DFT results

According to r2SCAN on HSE06 geometries, Fe on Hf's site in monoclinic HfO2 (space group P21/c) (charge +2, spin 3, about C1 symmetry, nucleus: O with 3 Hf at 2.14 to 2.21 Å, 2.91 Å from the atom with the most spin) (remark: a lower, rearranged state exists; in a test radical the isotropic part was over 25% off the all-electron value) has an isotropic ¹⁷O hyperfine coupling a of -14.6 MHz and an axial ¹⁷O hyperfine coupling b (A∥ = a + 2b) of -18.1 MHz.
According to r2SCAN on HSE06 geometries, a substitutional Sn impurity at the Si site neighboring a substitutional F impurity at the O site (Sn<sub>Si</sub>–F<sub>O</sub>) in α-quartz silicon(IV) oxide (charge 0, spin 1/2, about C1 symmetry, nucleus: O with 2 Si at 1.62 to 1.63 Å, 3.15 Å from the atom with the most spin) (remark: in a test radical the isotropic part was over 25% off the all-electron value) has an isotropic ¹⁷O hyperfine coupling a of -21.5 MHz and an axial ¹⁷O hyperfine coupling b (A∥ = a + 2b) of -3.69 MHz.
At the PBEsol on HSE06 geometries level, a substitutional F impurity at the O site (F<sub>O</sub>) in α-aluminum(III) oxide (charge 0, spin 1/2, about C2 symmetry, nucleus: O with 4 Al at 1.86 to 1.99 Å, 1.89 Å from the atom with the most spin, mean of 2 alike) (remark: this charge is never the stable one) shows an isotropic ¹⁷O hyperfine coupling a of -47.8 MHz, an axial ¹⁷O hyperfine coupling b (A∥ = a + 2b) of -1.63 MHz, a quadrupole coupling eQVzz/h of ¹⁷O of 2.28 MHz and a net spin on the atom (in its Voronoi cell) of 0.019 electrons.